DFT results

Q: What does PET-OMat-S (machine-learned potential) give for C$_4$H$_7$BrINTe$_2$ (Cc, No. 9) ([001] axis strained uniaxially by +2%)?
A: The volume is 18.7 Å³/atom.

Task: estimate the DFT-r2SCAN result for Cu$_4$As$_6$N$_{12}$O (I$\bar{4}$3m, No. 217).
Answer: volume 12.8 Å³/atom

Task: estimate the DFT-PBEsol result for ScTaCoSi$_2$ (C2/m, No. 12) (biaxially strained by +2% in the (010) plane).
Answer: volume 14.8 Å³/atom

Task: estimate the vdW-DF-C09 result for Ti5CrMn6 (Immm) (at 2.5 GPa).
Answer: volume 12.2 Å³/atom

Q: What does MACE-MPA-0 (machine-learned potential) give for ordered Sn$_{0.25}$Ge$_{0.75}$S$_{0.5}$Te$_{0.25}$Se$_{0.25}$ (Cm, No. 8) (under 1 GPa pressure)?
A: The volume is 24.0 Å³/atom.

Q: What does PET-OMAD-S (machine-learned potential) give for KMg$_4$PAs$_2$ (P4/mmm, No. 123) (under 3 GPa pressure)?
A: The volume is 22.0 Å³/atom.

Task: estimate the DFT-PBEsol result for Cu$_4$P$_3$S$_4$ (P$\bar{1}$, No. 2) (biaxially strained by -1.6% in the (001) plane).
Answer: volume 17.3 Å³/atom

Task: estimate the SevenNet-0 (machine-learned potential) result for Mg$_3$LiAg$_2$ (P4/mmm, No. 123).
Answer: volume 19.2 Å³/atom